1. AuGeP (No. 160): optB86b-vdW ΔE_f -0.07 eV per atom
2. Rb2Ga12Se13 (P-6): r2SCAN+rVV10 low-frequency dielectric constant 7.5